Task: estimate the PET-OMAD-S (machine-learned potential) result for KC₂N₂I (C2/m, monoclinic).
Answer: atomic volume 25.1 Å^3/atom

Task: estimate the GGA-PBEsol result for KInCl₄ (I4̄, tetragonal).
Answer: atomic volume 32.5 Å^3/atom

Q: What does MS0 give for Mg₂Sc₆BO (Fm3̄m, cubic)?
A: The atomic volume is 20.0 Å^3/atom.

Q: What does rVV10 give for AsNS2F6 (C2/m) (at 0.5 GPa)?
A: The atomic volume is 15.2 Å^3/atom.

Q: What does MACE-MPA-0 (machine-learned potential) give for YZrTe (P4/nmm, tetragonal)?
A: The atomic volume is 25.2 Å^3/atom.

Task: estimate the r²SCAN result for ordered PbS₀.₈Te₀.₂ (R3̄m, rhombohedral) (-1% (112̄0) biaxial strain).
Answer: atomic volume 27.8 Å^3/atom

Q: What does r²SCAN give for Ti2ZnGe3 (Amm2)?
A: The atomic volume is 15.7 Å^3/atom.

Q: What does MS-B86bl give for HfFeGa5 (P4/mmm) (-1.2% uniaxial strain along [100])?
A: The atomic volume is 15.6 Å^3/atom.